First-principles data

In the lab, NaErMo2O8 (tetragonal, I41/a) shows an optical gap of 3.69 eV (ceramic, diffuse reflectance). Within r²SCANh, sodium erbium molybdenum oxide (NaErMo2O8) [I-4] (remark: 4f levels left out) is found to have a calculated band-gap energy of 4.43 eV.